r2SCAN+rVV10 gives a BaCa2P2(10-11) slab (P-3m1) a surface energy of 0.6 J/m2.
r²SCAN gives a Ca3Mg4In4(114) slab (Immm) a surface energy of 0.8 J/m2.
r²SCAN predicts that a Ta2Ga(312) slab (I4/mcm) has a surface energy of 2.6 J/m2.
r²SCAN predicts that a BaIrIn4(001) slab (Pmma) has a surface energy of 0.7 J/m2.
r²SCAN gives the (110) surface of Li6ZnGe2 (C2/m) a surface energy of 0.5 J/m2.
r²SCAN predicts that an α-ThSi2-type lanthanum digermanide(103) slab has a surface energy of 0.7 J/m2.
r²SCAN predicts that a MnRu3(10-13) slab (P63/mmc) has a surface energy of 2.7 J/m2.
r²SCAN gives a M'-dysprosium tantalate(11-1) slab a surface energy of 1.0 J/m2.
r²SCAN gives the (01-12) surface of Ba2PrSbO6 (R-3) a surface energy of 1.0 J/m2.
r2SCAN+rVV10 predicts that a Cu3TaTe3S(11-20) slab (R3m) has a surface energy of 0.7 J/m2.
r2SCAN+rVV10 gives a Fe5Ir3(111) slab (Cmmm) a surface energy of 3.0 J/m2.
r²SCAN predicts that an AgCuHgSiS4(103) slab (I-4) has a surface energy of 0.4 J/m2.